First-principles data

Compound; Space group; System; Method; Remark; Result
reaction Co(Me-amd)2(g) + 8/3 O3(g) → Co(s) + 4 CO2(g) + 4 HCN(g) + 7 H2(g); -; Me-amd: N,N'-dimethylacetamidinate; r²SCAN+rVV10//rev-vdW-DF2; this method missed its lab check, putting depositions too far uphill; "E_elec(products) − E_elec(reactants) -12.88 eV; ΔG at 200 °C with each gas at 1 bar -21.49 eV; ΔG at 300 °C with each gas at 1 bar -22.96 eV; ΔG at 400 °C with each gas at 1 bar -24.44 eV"
rutile TiO2; -; Mn-on-Ti substitution, charge +1, spin 2, about C1 symmetry, nucleus: Mn with 6 O at 1.86 to 1.96 Å, part of the defect and with the most spin; r²SCAN on HSE06 geometries; "not checked against measurements; a lower, rearranged state exists"; nuclear quadrupole coupling constant of ⁵⁵Mn 7.86 MHz
In_1 on Pd(111); -; -; r²SCAN+rVV10; "this method missed its lab check on barriers; the slab's magnetism may be an artefact"; adatom migration barrier for hopping in the most favourable direction 0.105 eV
amorphous In-Ga-Zn oxide (In:Ga:Zn = 1:1:4); -; "Ga atom (bonded to 4 O; 3.23 Å from the defect) at interstitial H (charge -1; as a hydroxyl; nearest metals Zn at 2.5 Å, Zn at 2.5 Å, Zn at 2.5 Å, Zn at 2.8 Å and Ga at 3.2 Å)"; LAK on r²SCAN geometries; "such values missed their lab check; a learned potential made the glass; it may ionize in a larger cell; metals trap two of the electrons, and in HSE06 such forms are almost never as stable as charge +1"; nuclear quadrupole coupling constant C_Q of ⁷¹Ga 6.9 MHz
formation of Co(CO)3* and CH2CHCH2* from Co(CH2CHCH2)(CO)3* on the Co/Si-terminated (100) facet of CoSi already carrying 14.1 Si adatoms per nm²; -; supercell area of 1.56 nm²; optB88-vdW//rev-vdW-DF2; "the same calculation in rev-vdW-DF2 missed its lab check on clean surfaces' barriers; the surface itself rearranges; the barrier may be far too high, as the path may not begin at the reactant's lowest pose; DFT didn't follow the whole path"; Ea from the adsorbed reactant 1.06 eV
cyclo[CH(SiI3)CHCHCHCH]* → (Cp)* + SiI3* on the Ni/Si-terminated NiSi(010) surface (axes b < a < c); -; -; r²SCAN+rVV10//rev-vdW-DF2; "not checked against measurements; an adsorbate has partly split"; reaction energy at infinite separation of the adsorbed species -1.12 eV
GaAs(110) with one OH adsorbed at each top-layer Ga site and one H at each top-layer As site; -; adsorbed product of the step O-H* + TiCl4 → O-TiCl3* + HCl, surface coverage 0.74 nm⁻²; r²SCAN on r²SCAN+rVV10 geometries; "the surface is metastable, as it has a lower form; the product may have lower forms"; change in the vacuum energy level from the adsorbate-free to the adsorbate-covered surface 0.31 eV
reaction IrCp(CO)2* + O* → Ir(CO)2* + cyclo[CH(O)CHCHCHCH]* on Ir(100); -; -; harmonic transition-state theory on r²SCAN+rVV10//rev-vdW-DF2; "the same calculation in rev-vdW-DF2 missed its lab check on barriers; a much lower path may exist"; 300 °C reverse rate constant per site at unit coverages, log10(k/s⁻¹) -0.2
Al7BN8; Cm, no. 8; Co-on-Al substitution, alloy with ordered site occupancy, 4b crystallographic site with 4 adjacent nitrogen atoms, 1.90 Å away on average; r2SCAN; -; "d_min(Co–N), q = -1 1.98 Å; Co dopant offset from the lattice site at q = -1 0.05 Å; d_min(Co–N), q = -2 2.00 Å; Co dopant offset from the lattice site at q = -2 0.32 Å"
4H-SiC; -; defect pair of a B-on-C substitution and a S-on-C substitution, 4H polytype, charge -1, on the C site with 4 Si at 1.88 to 1.90 Å and the C site with 4 Si at 1.89 Å, atom: S with 4 Si at 2.14 to 2.46 Å, part of the defect; PBEsol ΔSCF on r²SCAN geometries; such values missed their lab check, which had only other elements; S 2p XPS chemical shift vs. S on the C site (q = +2) -1.83 eV
isolated NH3 molecule on free-standing 1L h-BN with an 16-atom pyrene-type pore whose 10 rim atoms are each bonded to one H; -; the relaxed defect's two sides differ, and one is called the upper, in its physisorption well on the way out below; r²SCAN+rVV10; -; "height of its centre of mass above the sheet's mid-plane -0.23 Å; radial distance of the mass center from the surface normal through the defect center 1.05 Å; acute angle between the line from the molecule's N to the mean of its H and the sheet's normal 87 degrees; Bader net charge Q_mol on the molecule 0.02 e; shortest interatomic distance between the molecule's nitrogen and the sheet's hydrogen 2.42 Å; smallest molecule–sheet H···H distance 2.42 Å"
normal-density amorphous SiO2 generated by bond switching; -; reaction Si-O + H2 → Si-H + H-O of one molecule with one Si-O bond, local geometry of one site selected for a low transition state: Si–O 1.62 Å, Si–O–Si 122°, 4 O nearest neighbours at the attacked Si, 2 Si at the leaving O; rev-vdW-DF2 on r²SCAN+rVV10 geometries; "barely checked against measurements; the glass is a bond-switching model; probably about 0.2 eV too low, to judge by coupled cluster on molecules; the attacked bond doesn't fully break"; "TS energy (relative to the isolated molecule and bare glass) 1.83 eV; ΔE‡ relative to the molecule's lowest minimum beside the bond 1.93 eV"
H at an interstitial site near the interface between HfO2/SiO2 and strained Si0.75Ge0.25(001) (in-plane lattice parameter of Si); -; 0.3 Å into the amorphous SiO2 from interface 4, the lower (001) face of Si0.75Ge0.25 against SiO2, bonded to 1 O at charge +1, bonded to 1 Si at charge -1; HISS; "one site in one model; its rebonding leaves an atom further out short of a bond; not converged with the cell's size; its depth differs with its charge; the same calculation in HSE06 missed its lab check"; effective Hubbard correlation energy U of the defect at charge 0 -1.78 eV
La/Sc co-substituted Sr4Ti3O10 (Ruddlesden-Popper phase, 2 La replacing Sr and 2 Sc replacing Ti in 2 f.u.); -; lowest-energy ordering found, stress-free, P1 symmetry, axes from the undistorted Ruddlesden-Popper structure (a ≤ b), single-domain clamped crystal at 0 K; PBEsol; "the same calculation in r2SCAN+rVV10 missed its lab check; the Ruddlesden-Popper cell can't hold tilts that may lower it; the cell is polar, so this may be a frozen ferroelectric's response"; "lowest eigenvalue of ε(0) 26.3; intermediate principal component of the diagonalized static dielectric tensor 72.5; largest principal component of the total (electronic + ionic) static dielectric tensor 93.3"
threefold-coordinated As with a dangling bond, bonded to one As, one Ga and one In, near the interface of Al2O3 on the As-terminated In0.5Ga0.5As(001) surface; -; 1.4 Å into the In0.5Ga0.5As from interface 2, the lower As-terminated (001) face of In0.5Ga0.5As against Al2O3, total charge 0, reaction: As-H → H in one of that atom's back bonds; RPBE + transition-state theory with a kT/h prefactor; "one path at one site in one model; the bonds that change differ from those named; not checked against measurements"; "log10(k_rev/s⁻¹) with zero-point energy correction at 125 °C -1.6; log10(k_rev/s⁻¹) with zero-point energy correction at 400 °C 4.6"
W/o-ZrO2/W stack in short circuit ((001)-oriented Pca2_1 film, (110)-oriented metal); -; 8 cation planes thick, bcc W strained to fit the film, abrupt single-domain model, polarization counted from cubic fluorite, with 1 O removed for each outermost cation at its top interface, at the top electrode; r²SCAN+rVV10; "this method missed its lab check; includes any change in the interface's bonding"; "ferroelectric modulation of the electron barrier height (polarisation away from minus towards the electrode) 0.80 eV; λ_eff of the electrode/film interface 0.070 Å"
amorphous indium-gallium oxide (1:2 In:Ga); -; "O atom (bonded to 3 Ga; 3.08 Å from the defect) at interstitial H (charge -1; as H on metal; nearest metals Ga at 1.5 Å, In at 2.7 Å, Ga at 2.8 Å, Ga at 3.5 Å and Ga at 3.6 Å)"; LAK on r²SCAN geometries; "such values missed their lab check; a learned potential made the glass; usually not the lowest form at this charge; includes a lasting rearrangement of the glass"; ¹⁷O quadrupolar coupling constant C_Q 4.95 MHz
aqueous cleavage of the Si-Si bond of SiH2(NH2)-SiH3 (a cluster model of silicon-rich nitride) by water; -; associative route in pure H₂O, 3 explicit waters in addition to the reactants; DLPNO-CCSD(T)/CBS//B3LYP-D4 plus ωB97M-V/SMD solvation; this method missed its lab check; "Gibbs free energy of the reactant complex relative to the separated reactants at 25 °C 17.3 kJ/mol; Gibbs activation energy ΔG‡ of TS1 measured from the separate reactants (4 H transfers with formation of the Si-O bond, 25 °C) 84.5 kJ/mol; ΔG for forming the first intermediate, an adduct, from the separate reactants at 25 °C -6.3 kJ/mol; G_rel of the second TS (Si–Si bond rupture, 25 °C, zero at the isolated reactants) 71.1 kJ/mol; ΔG(separated reactants → Int2) at 25 °C, with the bond cleaved and a new substituent on the central atom 58.5 kJ/mol; G(product complex) − G(separated reactants) at 25 °C -103.1 kJ/mol"
gaseous CuCp(py); -; name: (cyclopentadienyl)(pyridine)copper; binary-encounter-Bethe (BEB) theory on G0W0 levels//ωB97X-D3(BJ); not checked against measurements; "maximum total electron-impact ionization cross section 30.1 Å²; electron kinetic energy at the ionisation cross-section peak (E_peak) 80 eV"
the third transition state in the aqueous cleavage of the Ge-O bond of Ge(OH)3-OSiH3 (a cluster model of SiGe's oxide) by HF; -; "6 further explicit waters, etchant at 1 mol/L, associative path; at this point: Ge-O breaks"; ωB97M-V/SMD//B3LYP-D4; -; "Wiberg index of the scissile Ge–O bond to the leaving group 0.14; IAO-derived charge of the germanium center 1.79 e; IAO-derived partial atomic charge on the O being displaced -0.88 e"
gas-phase reaction MoCp2 + Si(OOH)(OSiH3)3 → MoH(OOSi(OSiH3)3)Cp2; -; "second reactant: a molecular model of a hydroperoxide; surface modeled: silica"; ωB97X-D3(BJ); -; "Hirshfeld atomic charge on molybdenum in reactant 1 0.36 e; r(H-O) for the reacting bond of reactant 2 0.97 Å; MBO of the reacting H–O bond in reactant 2 0.96"
AlI at Al-terminated ZrAl3(110) (D0₂₃ phase); -; -; detailed balance with unit sticking on rev-vdW-DF2; this method missed its lab check on binding energies; "log₁₀ of the desorption rate coefficient in s⁻¹ at 200 °C -4.8; log₁₀ of the desorption rate coefficient in s⁻¹ at 300 °C -1.2; log₁₀ of the desorption rate coefficient in s⁻¹ at 400 °C 1.3"
Ru(dmpd)2 adsorbed on Ru(10-15) precovered with 1.2 dmpd per nm²; -; 1.69 nm² cell, dmpd: 2,4-dimethylpentadienyl; rev-vdW-DF2; an adsorbed state may be short-lived; "minimum Ru-Ru bond length between adsorbate and surface 2.70 Å; shortest C–Ru bond length between adsorbate and surface 2.12 Å; shortest H–Ru bond length between adsorbate and surface 1.84 Å; length of the longest Ru-C bond within the adsorbed species 2.30 Å; length of the longest C-H bond within the adsorbed species 1.22 Å; length of the longest C-C bond within the adsorbed species 1.53 Å"
6.25 cat% Y-doped t-HfO2 (P42/nmc) with charge-compensating vacancies on 1.56% of the oxygen sites and dopants filling, one after another, neighboring cation layers normal to the polar-phase b axis; -; relaxed lattice, Hf30Y2O63 simulation cell; HSE06; "not checked against measurements; the tetragonal cell is distorted, and is tetragonal only on average"; "minimum pseudocubic lattice parameter 5.088 Å; length of the middle pseudocubic axis 5.093 Å; largest of the three pseudocubic cell lengths 5.173 Å"
As2Se3 with an amorphous structure; -; reaction Se-Se + H2O → Se-OH + H-Se of one molecule with one Se-Se bond, typical single bond, r = 2.31 Å, attacked Se (1 Se, 1 As), leaving Se (1 Se, 1 As, 103° to the bond); transition-state theory on r²SCAN+rVV10; "not checked against measurements; a learned potential made the glass; other bonds change too; no tunnelling or back reaction"; "log₁₀ A (pre-exponential factor A in s⁻¹, with zero-point correction, 25 °C) 14.9; log10 of the rate constant in s⁻¹ from the pre-reaction complex at 400 °C -0.7; log10(r/s⁻¹) for the per-bond rate r at 400 °C and an equilibrium gas pressure of 1 bar -4.6; log₁₀ A (pre-exponential factor A in s⁻¹, with zero-point correction, 400 °C) 13.6; log10 of the rate constant in s⁻¹ from the pre-reaction complex at 900 °C 5.0; log10(r/s⁻¹) for the per-bond rate r at 900 °C and an equilibrium gas pressure of 1 bar -0.2"
RuTi; Pm-3m; dissolved Zr, rich limits set by the pure elements or spontaneous vacancies, ignoring other compounds; PBEsol on r²SCAN geometries; "the same calculation in r2SCAN missed its lab check; may not be converged with the cell's size; this route is in doubt"; "activation energy for Ru-vacancy-mediated diffusion at equilibrium under Ru-rich conditions, referenced to the most stable site 10.19 eV; Q (V_Ru mechanism, equilibrium, Ti-rich, from the most stable site) 5.66 eV"
Ge; Fd-3m, no. 227; Ge interstitial at the 90° Shockley partial dislocation, Burgers vector 1/6⟨112⟩, line along ⟨110⟩, glide plane (111), core structure: glide set, with the single-period reconstruction, one defect per 16.1 Å of line; dielectric-dependent r²SCAN hybrid on r²SCAN geometries; "the same calculation in r2SCAN missed its lab check in Si; may include the metastable core's own relaxation; an electronic state is unsure"; dislocation binding energy of the defect with charge 0, positive if attractive 2.37 eV
one Se atom on free-standing graphene with a six-atom hole (one ring) whose 6 rim atoms each carry one H; -; at the transition state for passing through; r²SCAN+rVV10; within the noise; harmonic frequency of the adsorbate's 3rd highest mode (substrate held fixed) 71 1/cm
monoclinic HfO2; P21/c; S on O's site next to S on O's site, charge -1, spin 1/2, on the O site with 3 Hf at a mean 2.08 Å and the O site with 3 Hf at a mean 2.08 Å, about C1 symmetry, nucleus: O with 3 Hf at 2.00 to 2.13 Å, 3.28 Å from the atom with the most spin; DD-PBE0 on HSE06 geometries; -; "isotropic part of the ¹⁷O hyperfine tensor -11.7 MHz; anisotropic ¹⁷O hyperfine coupling constant b (A∥ = a + 2b) -4.78 MHz; eQV_zz/h at the ¹⁷O nucleus 1.09 MHz; atomic spin population (Voronoi partitioning) 0.071 electrons"
diamond cubic Si; Fd-3m; interstitial Cl, charge 0, spin 1/2, about C2 symmetry, nucleus: Cl with 2 Si at 2.17 Å, part of the defect, 2.17 Å from the atom with the most spin; r²SCAN on HSE06 geometries; "the cell is far too small for this state; sensitive to the k-mesh"; "CQ(³⁵Cl) -34.6 MHz; atomic spin population (Voronoi partitioning) 0.005 electrons"
interfacial Mo at coincident Cu(111)/w-AlN(000-1) (N-terminated); -; 1 solute per 0.72 nm², 13:9 surface unit cell match, twist angle 13.9°, AlN strain -2.2% and -2.2%; r2SCAN; "not checked against measurements; an idealized interface, with no sites tried inside the AlN; the cell's two interfaces act on each other across the thin layer"; E_seg at the most favorable segregation site, relative to a substitutional site in bulk Cu (negative if bound) -0.96 eV
alpha-Al2O3; R-3c, no. 167; defect pair of a C-on-Al substitution and an Y-on-Al substitution, charge 0, spin 1/2, about C1 symmetry, nucleus: O with 1 C at 1.38 Å and 3 Al at 1.95 to 2.18 Å, 1.38 Å from the atom with the most spin; r²SCAN on HSE06 geometries; in a test radical the isotropic part was over 25% off the all-electron value; "isotropic part of the ¹⁷O hyperfine tensor -20.9 MHz; anisotropic ¹⁷O hyperfine coupling constant b (A∥ = a + 2b) -13.4 MHz"